When cubic TiCo in Pm-3m (-3.6% uniaxial deformation along [111]) is calculated with hybrid DFT (HSE06), the density of states within about 0.2 eV of the Fermi level is 0.306 states/eV per atom and the spin polarisation near the Fermi level is 57.02 %.
We ran DFT-PBEsol on trigonal B3Al3As2Sb4 in P3m1 and found that its volume is 21.6 Å³/atom.
We ran DFT (r2SCAN) on tetragonal YSc2InN in P4/mmm (under biaxial strain of -1.5% in the (100) plane) and found that its lattice constant c is 4.677 Å, its density is 5.402 g/cm³, its mean distance to the nearest neighbour is 2.447 Å, its shortest distance from In to its first shell of neighbours is 3.180 Å, its longest distance from In to its first shell of neighbours is 3.262 Å and its strain normal to the (100) plane is 0.850 %.
We ran hybrid DFT (HSE06) on Y2WO6 in C2/m and found that its computed band gap is 3.41 eV.
We ran DFT (r2SCAN) on orthorhombic CdHg2S2Se in Cmc21 and found that its volume is 27.1 Å³/atom.
We ran DFT-PBEsol on orthorhombic MnRu3Co2 in Amm2 and found that its formation energy is 0.04 eV/atom.
We ran DFT (r2SCAN) on monoclinic TaNb2Ru8Co in Cm (under biaxial strain of -1% in the (001) plane) and found that its density of states within about 0.4 eV of the Fermi level is 1.067 states/eV per atom, its energy relative to the unstrained cell is 5.463 meV/atom and its mean in-plane stress, positive in tension is -6.094 GPa.
When orthorhombic Sr2Sc2O5 in Pbam (pressure: 6 GPa) is calculated with DFT (r2SCAN), the lattice constant a is 5.642 Å, the lattice constant b is 10.68 Å, the lattice constant c is 4.086 Å, the density is 4.657 g/cm³, the mean distance to the nearest neighbour is 2.107 Å and the mean distance from the Sr site to its 8 nearest neighbours is 2.677 Å.
When orthorhombic Mn2Co3Si in Cmmm is calculated with DFT-PBEsol, the density of states within about 0.4 eV of the Fermi level is 0.584 states/eV per atom, the spin polarisation near the Fermi level is 68.88 % and the largest spin moment on one atom is 2.902 μB.
We ran DFT-PBEsol on monoclinic Ti3Cu7 in C2/m (constrained to the Ti3Al7 lattice) and found that its net magnetic moment is 0.30 μB/atom.
When tetragonal Mn3GeTe4 in I-42m (constrained to the Cu3GeTe4 lattice) is calculated with DFT-PBEsol, the net magnetic moment is 1.54 μB/atom.
We ran MACE-MPA-0 (machine-learned potential) on cubic IrGe2 in Fm-3m and found that its shear modulus (Hill average) is 25.61 GPa, its Young's modulus (Hill average) is 72.69 GPa, its elastic constant C11 is 176.7 GPa, its elastic constant C12 is 136.5 GPa, its elastic constant C44 is 30.14 GPa and its Poisson's ratio (Hill average) is 0.419.